- near-interfacial Si DB (three back bonds to C) with added H in a stack of SiO₂ on (112̄0)-face 4H-SiC, 0.8 Å on the 4H-SiC side of interface 1: hybrid DFT (HSE06) (remark: one site in one model; one charge is only metastable; a lower structure may be missing; this method missed its lab check) ε(+1/0) − E_VBM, 4H-SiC -0.06 eV